| Compound | Space group | System | Method | Result | measured |
|---|---|---|---|---|---|
| La₃Ru | Pnma | - | r²SCAN | a-axis length 7.259 Å; b-axis lattice constant 10.05 Å; c 6.836 Å | - |
| rhombohedral BiFeO₃ | R3c | Cr substituting for Fe, sublattice concentration 1/6 | r²SCAN | a-axis length 5.566 Å; c 13.82 Å; average distance from the dopant site to its 6 nearest neighbors 1.995 Å; volumetric strain based on volume per atom -0.734 % | - |
| In3GaTe2Se2 | R3m | - | r²SCAN+D3(BJ) | a-axis length 4.109 Å; c 51.34 Å | - |
| Si₈C₇Ge | Pmm2 | - | r²SCAN | a-axis length 3.140 Å; b-axis lattice constant 6.400 Å; c 9.055 Å | - |
| L12 VCo₃ | - | Cr substituting for vanadium, sublattice concentration 1/8 | r²SCAN | a-axis length 3.472 Å; average distance from the dopant site to its 12 nearest neighbors 2.434 Å; volumetric strain based on volume per atom -0.372 % | - |
| NbRu₆Al₅ | C2/m | Pb substituting for Al (site 3 of 3), sublattice concentration 1/10 | r²SCAN | a-axis length 7.459 Å; b-axis lattice constant 12.88 Å; c 4.309 Å; average distance from the dopant site to its 8 nearest neighbors 2.701 Å; volumetric strain based on volume per atom 2.745 % | - |
| Pt2Si | P31m | Fe substituting for Pt (11-fold site), 1 in 18 | PBEsol | a-axis length 6.432 Å; c 3.585 Å; average distance from the dopant site to its 11 nearest neighbors 2.770 Å; volumetric strain based on volume per atom -0.472 % | - |
| PdAuSn | I4mm | Cu substituting for Au, 1 in 9 | r²SCAN | a-axis length 3.603 Å; c 8.378 Å; average distance from the dopant site to its 10 nearest neighbors 2.787 Å; volumetric strain based on volume per atom -0.976 % | - |
| In4SnSe8 | R3m | - | r²SCAN | a-axis length 7.963 Å; c 19.47 Å | - |
| CrFeNi₁₄ | P4/mmm | Pd substituting for Ni (site 1 of 5), sublattice concentration 1/28 | r²SCAN | a-axis length 4.982 Å; c 7.041 Å; average distance from the dopant site to its 12 nearest neighbors 2.534 Å; volumetric strain based on volume per atom 1.540 % | - |
| Sr₂SiO₄ | Fddd | - | HSE06 | a-axis length 6.410 Å; b-axis lattice constant 10.22 Å; c 12.93 Å; calculated density 4.192 g/cm³; mean distance to the closest neighbouring atom 1.881 Å; shortest interatomic contact 1.643 Å | Sr2SiO4 (phase not stated): density 4.5 g/cm³ |
| A15 Nb₃Sn | Pm-3n | Pt substituting for Sn, sublattice concentration 1/8 | r²SCAN | a-axis length 5.286 Å; average distance from the dopant site to its 12 nearest neighbors 2.917 Å; volumetric strain based on volume per atom -1.026 % | - |
| Ta2Mo2CN | P-3m1 | - | r²SCAN | a-axis length 3.097 Å; c 9.434 Å | - |
| WCo₂Ni | P4/mmm | - | r²SCAN | a-axis length 3.625 Å; c 3.469 Å; calculated density 13.13 g/cm³; mean distance to the closest neighbouring atom 2.509 Å; average distance between Ni and its 12 nearest neighbours 2.527 Å | - |
| Sc₆AlN₇ | I4/mmm | Zr substituting for Sc (site 1 of 3), 8.33% Zr doping | r²SCAN | a-axis length 3.156 Å; c 31.08 Å; average distance from the dopant site to its 6 nearest neighbors 2.215 Å; volumetric strain based on volume per atom 0.449 % | - |
| 4H-Ag | - | Sb on a lattice site (site 1 of 2), sublattice concentration 1/36 | r²SCAN | a-axis length 2.915 Å; c 9.519 Å; average distance from the dopant site to its 12 nearest neighbors 2.962 Å; volumetric strain based on volume per atom 1.113 % | - |